First-principles data

* AgRhCo (Pmm2): PET-OMat-S (machine-learned potential) polycrystalline shear modulus in the Voigt-Reuss-Hill approximation 50.77 GPa, polycrystalline Young's modulus (Hill) 133.8 GPa, frequency of the highest optical mode at Γ in the computed cell 228.4 cm⁻¹, polycrystalline Poisson's ratio ν (Hill average) 0.318, polycrystalline longitudinal sound velocity 4.308 km s⁻¹, polycrystalline shear wave velocity 2.227 km s⁻¹
* NbS2 (R-3m): r2SCAN+D3(BJ) mean density of states in a window of roughly ±0.4 eV centred on EF 0.517 states/eV per atom
* CsSbS2 (R3m): PET-OMAD-S (machine-learned potential) formation energy from the elements -0.7 eV atom⁻¹
* ordered Mo0.5W0.5B2 (R3m), 1:1 superlattice: SevenNet-l3i5 (machine-learned potential) mean atomic volume 9 Å3/atom